First-principles data

r²SCAN run on U₂Ca₃Na₆O₁₂ (C2) finished: heat of formation = -2.78 eV per atom
GGA-PBEsol run on Zr₄AlN₃ (P6₃/mmc) finished: magnetic moment per atom = 0.00 μB per atom
r²SCAN, with independent particles run on Sc6FeTe2 (P-62m) finished: k (film, λ = 365 nm) = 1.95, n_film(365 nm) = 2.36
r²SCAN+rVV10 run on Ta8Ir (I4/mmm) finished: theoretical E_g = 0.00 eV
r²SCAN+rVV10 run on SnCdAg₂Te₄ (I-42m) finished: magnetic moment per atom = 0.00 μB per atom
vdW-DF-cx run on GaHg₂AgS₄ (I-42m) finished: heat of formation = -0.31 eV per atom
Boltzmann equation in r²SCAN run on Bi2Al4O9 (Pbam) finished: proportion of κ_L due to wave-like phonon tunnelling at 300 K (Boltzmann equation, r2SCAN) = 5.60 %, lattice thermal conductivity anisotropy ratio κ_max/κ_min at 300 K (BTE, r2SCAN) = 1.20, lowest directional κ_L at 300 K (r2SCAN, phonon BTE) = 7.89 W m-1 K-1, ⟨Γ/ω⟩ (phonon BTE, r2SCAN, 300 K) = 1.24 %, avg. lattice thermal conductivity (LTC) at 300 K with the r2SCAN meta-GGA = 8.86 W m-1 K-1
HSE06 run on NiC2O4 (P21/c) finished: HSE06 bulk modulus = 58 GPa, shear modulus (HSE06) = 42 GPa, modulus of elasticity (HSE06) = 101 GPa
r²SCAN+rVV10, from the Fermi surface run on Bi₂Sn₂Cs (I4/mmm) finished: directionally averaged Drude plasma energy = 4.58 eV
r²SCAN+rVV10 run on Bi₂Sr₃Ba₃N₂ (P6₃/mmc) finished: cell volume per atom = 30.7 Å³ per atom
r²SCAN run on cubic silver tantalate finished: magnetic moment per atom = 0.00 μB per atom
AMSET without the carriers' screening of phonons (r²SCAN's bands fitted to HSE06's, with spin-orbit coupling) run on Hg₂GeSiP₄ (I-4) finished: relative contribution of polar optical phonons to hole scattering in the pure crystal at 900 K = 92 %, p-type power factor anisotropy at 900 K (AMSET, best-axis peak over worst-axis value at the same doping) = 1.0, maximum p-type power factor along the best axis at 900 K from AMSET = 37.7 μW/(cm K²), AMSET electrical conductivity at 900 K for a hole concentration of 10¹⁹ cm⁻³ = 40 S/cm, μ_h (p = 10¹⁹ cm⁻³, 900 K, AMSET) = 25 cm2/V·s
anisotropic Eliashberg theory in r²SCAN run on Al₂ZnTi (P4/mmm) finished: anisotropic Eliashberg T_c (r2SCAN, with any spin-orbit correction) = 0.0 K
r²SCAN+rVV10 run on CaMgF4 (Cmc21), (100) surface finished: surface energy γ = 0.88 J/m2
r²SCANh run on Na₃B₃As₂O₉ (P2₁/c) finished: magnetic moment per atom = 0.00 μB per atom
r²SCAN run on PtSe (P4₂/mmc) finished: phononic thermal conductivity κ_ph parallel to the crystallographic a axis at 300 K from the BTE at the r2SCAN level = 39.62 W m-1 K-1, lattice thermal cond. κ_latt ∥ b (T = 300 K, r2SCAN, Boltzmann eq.) = 39.62 W m-1 K-1, c-axis κ_lat at 300 K from first-principles Boltzmann transport (r²SCAN) = 34.49 W m-1 K-1, phonon mean-free-path at a normalised accumulated thermal conductivity of 0.5 at 300 K (Peierls–Boltzmann equation, r²SCAN) = 180.0 nm, isotropic average of the lattice thermal conductivity tensor at 300 K without isotopic disorder (phonon Boltzmann equation, r2SCAN meta-GGA) = 38.91 W m-1 K-1, relative weight of four-phonon processes in the scattering of heat-conducting phonons at 300 K (r2SCAN Boltzmann transport) = 8.8 %
G0W0@r²SCAN run on TiSc (P-6m2) finished: G0W0 quasiparticle lifetime of electrons 2 eV above the Fermi level = 3.34 fs, G0W0 electron inelastic mean free path at 2 eV = 0.5 nm, G0W0 electron inelastic mean free path at 5 eV = 0.3 nm, inelastic lifetime τ of 2 eV holes in the G0W0 approximation = 1.6 fs, inelastic scattering length of holes at 2 eV in the G0W0 approximation = 0.6 nm
r²SCAN run on Cd₃CaO₄ (Cmmm), (201) face finished: surface energy γ = 0.76 J/m2
HSE06 run on Cd₂Li₂O₃ (C2/m) finished: theoretical E_g = 1.64 eV
r²SCAN with the gap of HSE06, with independent particles run on VF2 (P42/mnm) finished: k (film, λ = 193 nm) = 0.12, n_film(193 nm) = 1.48
r²SCAN+rVV10, calibrated run on Sn₂Sc₂Ca₂O (I4/mmm) finished: δ_IS(¹¹⁹Sn) = 1.79 mm/s
r²SCAN+D4 run on Y2GeI2 (R-3m) finished: magnetic moment per atom = 0.00 μB per atom
r²SCAN run on InRh₃Y₂ (R-3m) finished: modulus of rigidity (G) = 47 GPa, E = 126 GPa
r²SCAN0 run on Sn₃Ba₂O₈ (P2₁/m) finished: theoretical E_g = 4.68 eV
phonons alone in r²SCAN, at 300 K run on Ru₃Sc₃BP₂ (P-62m) finished: electronic mean free path ℓ at T = 300 K = 9.9 nm, resistivity due to phonon scattering at 300 K, calculated with the r2SCAN functional and any correction for spin-orbit interaction = 37.03 micro-ohm cm
r²SCAN run on AuSmSb₂ (P4/nmm), (111) face finished: work function = 4.31 eV
r²SCAN run on Hf5Sn3B (P63/mcm), (10-10) surface finished: work function = 4.36 eV
r²SCAN+rVV10 run on Y3ZrO6 (R-3), (21-31) surface (remark: may be polar) finished: surface energy γ = 1.29 J/m2
r²SCAN+rVV10 run on In₃Au₃Pd₂ (P-62m), (0001) face finished: work function = 4.41 eV
r²SCAN run on AlGaSb₂ (R3m) finished: D_calc = 4.84 g/cc, energy relative to the most stable decomposition products = 2 meV/atom, cohesive energy = 3.12 eV per atom
r²SCAN+D4 run on Au₂Sb₃ (R-3m) finished: modulus of rigidity (G) = 26 GPa, E = 71 GPa
r²SCAN run on Mo₃Nb₃Ge₂ (R32) finished: D_calc = 9.27 g/cc, energy relative to the most stable decomposition products = 22 meV/atom, cohesive energy = 5.82 eV per atom, Fermi-level density of states = 0.35 per eV per atom